Computed values

## wurtzite GaN (P6_3mc, hexagonal), Sb on the N site (Sb_N), charge +1, spin 1/2, about C1 symmetry, nucleus: Ga with 4 N at 1.92 to 1.96 Å, 5.01 Å from the atom with the most spin
DD-PBE0 on HSE06 geometries results
CQ(⁶⁹Ga): -11.8 MHz
spin-up minus spin-down electron count in the atom's Voronoi cell: 0.007 electrons